Crystal & Space group & System & Method & Remark & Result & observed \\
\hline
LuPt2CdBi2 & I-42d, tetragonal & - & r²SCAN+rVV10 & - & calculated density 12.81 g cm⁻³; E_compound − E_competing phases 35 meV/atom; cohesive energy (E_coh) 4.54 eV/atom; density of states at the Fermi level 0.35 per eV per atom & - \\
MgAu4Zn3 & P4/mmm & - & r2SCAN meta-GGA & - & electrical resistivity due to phonon scattering at room temperature in the direction of highest conductivity, calculated with r²SCAN 10.29 μΩ cm; ratio of the largest to the smallest principal resistivity calculated with r2SCAN 1.09; phonon-limited resistivity at 77 K from the Ziman formula (r2SCAN) 2.49 μΩ cm; temperature coefficient of the phonon-limited resistivity at room temperature in r2SCAN 0.339 % per K; r2SCAN Drude scattering time τ at room temperature 6.0 fs; ħω_p (r²SCAN) 8.79 eV & - \\
ScHfAu4 & C2/m, monoclinic & spin-orbit: if heavy & the bands' velocities (r²SCAN, with PBEsol's spin-orbit correction) & - & bare plasma frequency from the r2SCAN functional, after any correction for spin-orbit effects 3.06 eV & - \\
CdTe3 & C2/c & - & r²SCAN+rVV10 & - & E_compound − E_competing phases 70 meV/atom & - \\
half-Heusler MnCuSb & - & - & r2SCAN meta-GGA & - & shear elastic modulus 39 GPa; E 102 GPa & - \\
MnCrN2 & P4/mmm, tetragonal & - & r2SCAN meta-GGA & - & r2SCAN full-QHA average linear CTE at room temperature 7.0 10⁻⁶/K; fraction of the positive contribution to thermal expansion canceled by modes with negative Grüneisen parameters at room temperature (r2SCAN) 1 % & - \\
Li5Cu2Al2 & P-3m1, trigonal & - & r2SCAN meta-GGA & - & calculated density 2.80 g cm⁻³; E_compound − E_competing phases 39 meV/atom; cohesive energy (E_coh) 2.66 eV/atom; density of states at the Fermi level 0.34 per eV per atom & - \\
SrLaRu2O6 & Pmn2_1, orthorhombic & - & r2SCAN meta-GGA & - & net magnetic moment μ 0.30 μB/atom & - \\
YSc2N3 & P-3m1, trigonal & - & r2SCAN meta-GGA & - & bulk elastic modulus 195 GPa & - \\
Ba2YGaO5 & P2_1/c, monoclinic & - & r2SCAN meta-GGA & - & net magnetic moment μ 0.00 μB/atom & - \\
TiO & I4/mmm, tetragonal & - & r²SCAN+U & the magnetic order is undecided & largest atomic magnetic moment 1.21 μ_B; magnetization 0.00 T & - \\
orthorhombic SrHfO3 & Pnma, orthorhombic & - & HSE06 hybrid DFT & - & phonon thermal conductivity along a at room temperature from the BTE with HSE06 force constants 4.48 W/(m·K); lattice thermal conductivity along the b axis at room temperature from the Boltzmann transport equation with HSE06 4.45 W/(m·K); c-axis κ_l at room temperature obtained by solving the BTE at the HSE06 level 4.33 W/(m·K); cutoff MFP giving half of the total lattice thermal conductivity at room temperature by the BTE with the HSE06 hybrid functional 16.3 nm; mean lattice contribution to the thermal conductivity at room temperature with all elements monoisotopic (Boltzmann equation, HSE06) 4.44 W/(m·K); fraction of the scattering of heat-carrying phonons arising from four-phonon (4ph) processes in an HSE06 Boltzmann transport calculation at room temperature 10.5 % & thermal conductivity = 4.54 W/(m K) (orthorhombic perovskite, ceramic, 298 K, 91% dense, laser flash), thermal conductivity = 5.2 W/(m K) (perovskite, polycrystal, 298 K) \\